Computed values

- Pt3Cu in No. 65: r2SCAN formation energy from the elements -0.1 eV/atom